Calculated properties

Task: estimate the r²SCAN result for Ba3CaZn8 (P3m1).
Answer: states at the Fermi level per eV per atom of its element (Ba 5d) 0.85, states at the Fermi level per eV per atom of its element (Ca 3d) 0.56 and states at the Fermi level per eV per atom of its element (Zn 3d) 0.007

Q: What does r2SCAN+rVV10 give for Br6Cs2Pb (Fm-3m, #225)?
A: The theoretical least direct gap is 0.47 eV and the theoretical band gap with spin-orbit coupling is 0.43 eV.

Task: estimate the r²SCAN result for Ca2Cu2In (C2/c, #15).
Answer: formation energy -0.29 eV/atom

Q: What does r2SCAN+rVV10 give for C12H28O4P2Se4 (P-1, #2)?
A: The distance to the next valence band is 0.21 eV.

Q: What does r²SCAN give for CoRhZr2 (Pmn21, #31)?
A: The volume is 17.3 Å³/atom.

Q: What does HSE give for In3S8Sc3Ti (R-3m, #166)?
A: The theoretical least direct gap is 0.32 eV, the theoretical band gap with spin-orbit coupling is 0.32 eV and the theoretical least direct gap with spin-orbit coupling is 0.32 eV.

Task: estimate the r²SCAN result for CdLi6Tl5 (Immm, #71).
Answer: nearest neighbours (Li–Tl) 2.90 Å and nearest neighbours (Li–Cd) 2.96 Å

Q: What does r2SCAN shifted to the HSE06 gap give for Na2GeOS2 (Cmc21)?
A: The refractive index at long wavelengths is 1.87, the electronic permittivity is 3.50, the refractive index at 589 nm is 1.92, the birefringence at long wavelengths is 0.199, the birefringence at 589 nm is 0.228 and the Abbe number is 23.

Q: What does r²SCAN give for AuCu6Ni2 (R-3m, #166)?
A: The interband ε2 (0.5 eV) is 56, the interband ε2 (0.75 eV) is 45, the interband ε2 (1 eV) is 33, the interband ε2 (1.25 eV) is 28, the interband ε2 (1.5 eV) is 27 and the interband ε2 (2 eV) is 21.

Q: What does r²SCAN give for Al2EuGePt (I4mm, #107)?
A: The states at the Fermi level is 0.53 per eV per atom.

Q: What does r²SCAN give for InPt9Y2 (P4/mmm, #123)?
A: The electrons per atom (filled shells, Y 4d) is 2.2, the band centre from the Fermi level (filled shells, Y 4d) is -3.35 eV, the electrons per atom (filled shells, Pt 5d) is 9.0, the band centre from the Fermi level (filled shells, Pt 5d) is -3.05 eV, the electrons per atom (filled shells, In 5s) is 1.2 and the band centre from the Fermi level (filled shells, In 5s) is -6.22 eV.

Task: estimate the r²SCAN result for GeO6RaTe (P-6c2, #188).
Answer: electrons per atom (filled shells, Te 5p) 1.3, band centre from the valence band top (filled shells, Te 5p) -4.74 eV, electrons per atom (filled shells, O 2p) 5.1 and band centre from the valence band top (filled shells, O 2p) -1.98 eV

Q: What does r²SCAN give for BS2Sc4Se (I-4m2, #119)?
A: The states at the Fermi level per eV per atom of its element (Sc 3d) is 0.40, the states at the Fermi level per eV per atom of its element (B 2p) is 0.15, the states at the Fermi level per eV per atom of its element (Se 4p) is 0.033 and the states at the Fermi level per eV per atom of its element (S 3p) is 0.037.

Q: What does r²SCAN give for ScHfFe4 (F-43m)?
A: The formation energy is -0.22 eV/atom.

Q: What does r²SCAN give for Ir6ScZr (P4/mmm, #123)?
A: The states at the Fermi level per eV per atom of its element (Sc 3d) is 0.61, the states at the Fermi level per eV per atom of its element (Zr 4d) is 0.67 and the states at the Fermi level per eV per atom of its element (Ir 5d) is 0.87.

Q: What does r²SCAN give for LaCu4Al (Cmmm)?
A: The unscreened plasma energy of free electrons is 4.87 eV, the least unscreened plasma energy over polarisations is 4.14 eV, the lowest plasmon is 12.56 eV, the plasmonic quality −ε1/ε2 at 633 nm is 1.1, the sunlight absorbed by an opaque piece is 32 % and the daylight through a 10 nm film is 43 %.

Task: estimate the HSE result for HfP4S12 (I41/a, #88).
Answer: theoretical band gap 2.88 eV

Q: What does r2SCAN+rVV10 give for Br6CaNaSm (P-31c, #163) (remark: 4f levels left out)?
A: The energy above hull is 22 meV/atom and the density is 3.94 g/cm³.

Task: estimate the r²SCAN result for B10Nd2Ni (Pbam, #55).
Answer: elastic constant (C44) 118 GPa, elastic constant (C55) 122 GPa and elastic constant (C66) 200 GPa

Task: estimate the r2SCAN+U result for NiO3Pr (R-3c, #167) (remark: metallic, and in good metals electrons carry most of the heat).
Answer: bulk over shear modulus 2.10, longitudinal sound speed 6.34 km/s, transverse sound speed 3.42 km/s, mean sound speed 3.82 km/s, Debye temperature 509 K and minimum lattice thermal conductivity 1.5 W/(m K)

Task: estimate the r²SCAN result for Al9CaMn2 (P6/mmm, #191).
Answer: electrons per atom (filled shells, Mn 3d) 6.0, band centre from the Fermi level (filled shells, Mn 3d) -2.21 eV, electrons per atom (filled shells, Al 3p) 2.2 and band centre from the Fermi level (filled shells, Al 3p) -3.83 eV

Task: estimate the r²SCAN result for CaNi4Sc (F-43m, #216).
Answer: states at the Fermi level per eV per atom of its element (Ca 3d) 0.29, states at the Fermi level per eV per atom of its element (Sc 3d) 0.62 and states at the Fermi level per eV per atom of its element (Ni 3d) 1.03

Task: estimate the r²SCAN result for La3Sn (I4/mmm, #139).
Answer: magnetic moment 0.00 μB/atom

Q: What does r2SCAN+rVV10 shifted to the HSE06 gap give for Ac2Cl2Si (P-3m1, #164)?
A: The refractive index at long wavelengths is 3.02, the electronic permittivity is 9.13, the refractive index at 589 nm is 2.76, the birefringence at long wavelengths is 0.426, the birefringence at 589 nm is 0.710 and the onset of direct absorption at 1 per μm is 1.07 eV.

Q: What does r²SCAN give for IrLa2PtZn (P4/nmm, #129)?
A: The mean interband ε2 from 800 to 2500 nm is 32.

Task: estimate the r2SCAN+SOC result for C4H12N2O8SeU (C2/m).
Answer: valence spin splitting 0.00 meV, valence spin splitting coefficient α 0.00 eV Å, conduction spin splitting 0.00 meV and conduction spin splitting coefficient α 0.00 eV Å

Task: estimate the r2SCAN+rVV10 result for AuCrTe2 (R-3m).
Answer: electrons per atom (filled shells, Au 5d) 9.7, band centre from the valence band top (filled shells, Au 5d) -3.88 eV, electrons per atom (filled shells, Cr 3d) 4.9, band centre from the valence band top (filled shells, Cr 3d) -2.81 eV, electrons per atom (filled shells, Te 5s) 1.8 and band centre from the valence band top (filled shells, Te 5s) -12.01 eV

Q: What does r²SCAN give for EuO12P4Rb2 (I-4, #82)?
A: The electron mass (in the ab plane) is 0.51 m_e and the electron mass (along c) is 0.54 m_e.

Task: estimate the r²SCAN result for FeHfSb (P-62m, #189).
Answer: plasma frequency 1.71 eV, rms Fermi velocity 2.21 ×10⁵ m/s, resistivity times mean free path 39.6 ×10⁻¹⁶ Ω m², lowest plasma frequency 1.26 eV, highest plasma frequency 2.38 eV and resistivity times mean free path along best axis 22.1 ×10⁻¹⁶ Ω m²

Task: estimate the r2SCAN+rVV10 result for BaCs2PaSe4 (P2/m, #10).
Answer: energy above hull 0.0 meV/atom, cohesive energy 4.50 eV/atom, density 5.36 g/cm³ and formation energy with spin-orbit coupling -1.817 eV/atom

Task: estimate the HSE result for Ce2O6Th (I4/mmm, #139).
Answer: theoretical least direct gap 3.49 eV, theoretical band gap with spin-orbit coupling 3.29 eV and theoretical least direct gap with spin-orbit coupling 3.36 eV

Task: estimate the r2SCAN+rVV10 result for TlSb (C2/m).
Answer: formation energy 0.01 eV/atom